r²SCAN gives Ac3RuO6(BO3) (space group P63) an energy above the convex hull of 5 meV per atom, an atomization energy per atom of 6.32 eV per atom, a mass per unit volume of 7.54 g/cm³ and a heat of formation with spin-orbit effects included of -2.842 eV per atom.
r²SCAN predicts that Pd$_{2}$BaAs$_{2}$ (space group P4/nmm) has a Ba 5d PDOS at E$_{F}$ (states/eV/Ba atom) of 0.42, a Pd 4d PDOS at E$_{F}$ (states/eV/Pd atom) of 0.44, an As 4s PDOS at E$_{F}$ (states/eV/As atom) of 0.047 and an As 4p PDOS at E$_{F}$ (states/eV/As atom) of 0.63.
r2SCAN+rVV10 predicts that WNiRb$_{2}$S$_{4}$ (space group Fddd) has a ΔE(VB1–VB2) of 0.15 eV.
r²SCAN gives CaRh2B2 (space group I4/mmm) a real part of the dielectric constant at a wavelength of 633 nm of 3.6 and a dielectric loss factor ε″ at 633 nm wavelength of 13.
r²SCAN gives ZrSe (space group P6$_{3}$/mmc) a shear modulus of 70.8 GPa, a modulus of elasticity of 179 GPa, a Poisson coefficient of 0.26, a mass per unit volume of 7.07 g/cm³, a modulus of hydrostatic compression of 123 GPa and an A$_{U}$ of 1.9.
r2SCAN+rVV10 gives Bi$_{4}$Pd$_{2}$Ba$_{3}$ (space group C2/m) a DOS at the Fermi level (SOC included) of 0.16 per eV per atom.
r²SCAN predicts that InZn$_{2}$Sr$_{6}$ (space group Immm) has an average Bader volume per Sr atom of 28.9 Å^3, an average Bader volume per Zn atom of 48.3 Å^3 and an average Bader volume per In atom of 72.1 Å^3.
r²SCAN gives Pd$_{7}$Co (space group Fm-3m) a spontaneous magnetization of 0.46 T and a DOS spin polarization at E$_{F}$ of -62 %.
r²SCAN predicts that Ca3(AsO4)2 (space group R-3m) has an electron effective mass in the ab plane of 0.44 m_0 and an electron effective mass along c of 0.51 m_0.
r²SCAN predicts that CuHfGe (space group Pnma) has an intraband plasma frequency of 3.27 eV, a Fermi velocity v$_{F}$ (rms) of 4.02 ×10⁵ m/s, a product of resistivity and mean free path of 19.3 ×10⁻¹⁶ Ω m², a ħω_p,min of 2.90 eV, a max. plasma freq. of 3.85 eV and a ρλ along the most favorable axis of 14.2 ×10⁻¹⁶ Ω m².
r²SCAN gives Sn$_{8}$AgSr$_{4}$ (space group Pmm2) an average Bader volume per Sr atom of 21.2 Å^3, an average Bader volume per Ag atom of 25.0 Å^3 and an average Bader volume per Sn atom of 37.4 Å^3.
r2SCAN+U+rVV10 shifted to the HSE06 gap predicts that VScRbCl$_{6}$ (space group P-31c) has an ordinary refractive index at 589 nm of 1.75 and a refractive index n$_{c}$ at 589 nm of 1.71.
r²SCAN gives GaPt$_{7}$Sr$_{2}$P$_{3}$ (space group I-4m2) an electron occupation of the 3p subshell per phosphorus atom of 3.8 and a band center ε_3p − E$_{F}$ of occupied P states of -4.66 eV.
r²SCAN predicts that YScB4 (space group P6/mmm) has an electric field gradient V$_{zz}$ at B of 0.45 ×10²¹ V/m², an asymmetry parameter of the electric field gradient at B of 0.00, a magnitude of e²qQ/h at the B site of 0.438 MHz and a position of the highest-frequency peak in the boron NQR spectrum of 0.219 MHz.
r2SCAN+rVV10 predicts that LiCs$_{2}$Cl$_{3}$ (space group Cmcm) has a formation enthalpy of -2.3 eV per atom.
r²SCAN gives Pt$_{2}$Ca$_{3}$Ba$_{2}$ (space group C2/m) a reflectivity at 450 nm of 30 %, a reflectivity at 550 nm of 56 %, a reflectivity at 633 nm of 58 % and a reflectivity at 650 nm of 58 %.
r²SCAN gives Ga$_{3}$InMg$_{3}$ (space group C2/m) an imaginary dielectric function ε$_{2}$ (interband only) at 0.5 eV of 86, an imaginary dielectric function ε$_{2}$ (interband only) at 0.75 eV of 51, an imaginary dielectric function ε$_{2}$ (interband only) at 1 eV of 50, an imaginary dielectric function ε$_{2}$ (interband only) at 1.25 eV of 48, an imaginary dielectric function ε$_{2}$ (interband only) at 1.5 eV of 50 and an imaginary dielectric function ε$_{2}$ (interband only) at 2 eV of 38.
r2SCAN+U shifted to the HSE06 gap predicts that NbFeSr$_{4}$O$_{8}$ (space group Cmmm) has a lowest photon energy with direct absorption coefficient α$_{dir}$ ≥ 1 μm⁻¹ of 3.67 eV, a calculated E$_{onset}$ − E$_{g}$ of 0.60 eV, a lowest photon energy with direct absorption coefficient α$_{dir}$ ≥ 10 μm⁻¹ of 4.41 eV, an optical absorption coefficient for vertical transitions at a wavelength of 589 nm of 0.00 per μm and an ideal solar cell efficiency for a 0.5 μm thick absorber with direct absorption only of 0.6 %.
r²SCAN predicts that Pd$_{2}$IrMg$_{3}$La$_{3}$ (space group P-62m) has a width of the energy range where the principal components of Re ε differ in sign of 0.00 eV and an average interband dielectric loss factor ε″ over the 800–2500 nm band of 41.
r²SCAN gives GaCuPdTi (space group F-43m) a reflectivity at 450 nm of 43 %, a reflectivity at 550 nm of 41 %, a reflectivity at 633 nm of 44 % and a reflectivity at 650 nm of 46 %.
r2SCAN + SOC predicts that Ag3RuO4 (space group P4122) has a MAE/V of -1.12 MJ/m³ and a magnetocrystalline energy of -0.75 meV per magnetic atom.
r²SCAN predicts that CdRhZr$_{4}$ (space group P4/mmm) has a DOS at the Fermi level of 0.69 per eV per atom.
HSE predicts that C$_{10}$H$_{18}$N$_{8}$NiO$_{2}$ (space group P-1) has a calculated E$_{gap}$ of 3.0 eV.
r2SCAN+rVV10 predicts that the 119Sn nuclear gamma resonance (NGR) spectrum of BiSnIn$_{2}$ (space group Pmmn) has an isomer shift at Sn nuclei (CaSnO$_{3}$ or SnO$_{2}$ standard) of 2.56 mm/s, a quadrupolar splitting for Sn of 0.90 mm/s, an electric field gradient V$_{zz}$ at Sn of -10.7 ×10²¹ V/m² and an asymmetry parameter of the electric field gradient at Sn of 0.34.
r²SCAN gives Zr$_{2}$Sc (space group Cmcm) a C11 of 140 GPa, a C12 of 47.8 GPa, a C13 of 50.2 GPa, a C22 of 149 GPa, a C23 of 51.4 GPa and a C33 of 150 GPa.
r²SCAN gives GaIr$_{2}$Ni$_{4}$Si (space group P-4m2) an average Bader volume per Ni atom of 10.3 Å^3, an average Bader volume per Ir atom of 17.6 Å^3, an average Bader volume per Ga atom of 10.8 Å^3 and an average Bader volume per Si atom of 9.1 Å^3.
r²SCAN gives Bi$_{2}$PdNiSr (space group P2$_{1}$/m) an average volume per atom of 24 Å³/atom.
r2SCAN+rVV10 gives ThNa$_{2}$Rb$_{2}$Te$_{4}$ (space group C2/m) a NN Na–Te separation of 2.97 Å, a NN Th–Te separation of 3.16 Å and a NN Rb–Te separation of 3.67 Å.
r²SCAN predicts that Cs$_{2}$TeO$_{4}$ (space group Pnma) has an electron occupation of the 5p subshell per cesium atom of 5.9, a normalized first moment of the occupied Cs 5p projected density of states about the VBM of -5.75 eV, an electron occupation of the 5s subshell per tellurium atom of 0.7, a normalized first moment of the occupied Te 5s projected density of states about the VBM of -7.60 eV, an electron occupation of the 5p subshell per tellurium atom of 1.4 and a normalized first moment of the occupied Te 5p projected density of states about the VBM of -3.33 eV.
HSE predicts that ZnPb$_{2}$F$_{6}$ (space group P4$_{2}$/ncm) has a calculated lowest direct bandgap of 5.99 eV, a calculated band gap with SOC of 5.55 eV and a calculated E$_{g}$^dir (with SOC) of 5.64 eV.
r²SCAN gives ordered MgIn$_{0.5}$Ga$_{1.5}$ (space group C2/c) a resistivity–mean free path product along the worst axis of 11.0 ×10⁻¹⁶ Ω m².
r²SCAN predicts that La2MgSn (space group Fm-3m) has an average volume per atom of 31 Å³/atom.